First-principles data

Compound  Symmetry  System  Theory  Remark  Formation energy [eV/atom]  experimental value
ordered Cs₀.₂₅Rb₀.₂₅K₀.₅CaSb  I4mm  -  rSCAN  doubtful: it includes the strain energy of another functional's geometry  -1.0  -
CrInScF₆  C2  -  r²SCAN+rVV10  doubtful: it includes the strain energy of another functional's geometry  -3.1  -
InPd₂Th₂  P4/mbm  -  r2SCAN meta-GGA  -  -0.9  -
ordered Zr₀.₅Ti₀.₅Si₀.₅Ge₀.₅  Pm  -  r2SCAN meta-GGA  -  -0.8  -
Ti₂Si  P6₃/mmc  -  mBEEF  doubtful: it includes the strain energy of another functional's geometry  -0.6  -
CrSeBr  Pmmn  -  rVV10  -  -0.7  -
Cu₄CaAs₂  P4₂/mnm  -  PET-OMat-S (machine-learned potential)  -  -0.4  -
ordered In₀.₂₅Ga₀.₇₅Te₀.₂₅Se₀.₅S₀.₂₅  Pm  -  rev-vdW-DF2  -  -0.5  -
Mg2CdZn2Se5  R3m  -  HSE06 hybrid DFT  -  -1.1  -
Ga₃Zn₃Hf  R-3m  -  SevenNet-0 (machine-learned potential)  -  -0.2  -
ordered CuAlSTe₀.₂₅Se₀.₇₅  Pm  -  PET-MAD-S 1.6 (machine-learned potential)  -  -0.8  -
Ti2Ni  Fd-3m  -  rVV10  doubtful: it includes the strain energy of another functional's geometry  -0.3  formation enthalpy -80.8 kJ/mol, or -0.279 eV/atom (cubic, 298 K)
CuBaSi  P2₁3  -  PET-MAD-S 1.6 (machine-learned potential)  -  -0.4  -
CoAsO4  C2/m  sheet, 1 layer  r2SCAN meta-GGA  doubtful: it includes the strain energy of another functional's geometry  -1.3  -
CuNiSr₂  R3m  -  r2SCAN meta-GGA  -  0.0  -
Al₆As₅N  P31m  -  DFT-LDA  doubtful: it includes the strain energy of another functional's geometry  -0.6  -
PdHfSb  P-62m  -  r2SCAN meta-GGA  -  -0.6  -
MnHf₂O₃  P-62c  -  r2SCAN meta-GGA  -  -2.4  -
Hf₄CN₂  P1  -  HSE06 hybrid DFT  doubtful: it includes the strain energy of another functional's geometry  -1.3  -
Y₈As₃Te₄S  R-3m  -  r2SCAN meta-GGA  -  -1.8  -
ordered Mg₀.₂₅Hg₀.₂₅Zn₀.₅Se  Cm  -  OFR2  -  -0.7  -
Ni₂ZnLi₃Na₃O₆  P31m  -  r2SCAN meta-GGA  -  -1.5  -
In₂Cu₃  P-3m1  -  HSE06 hybrid DFT  doubtful: it includes the strain energy of another functional's geometry  0.0  -
Al₃Cu₇Ru₂  P3m1  -  BEEF-vdW  -  -0.1  -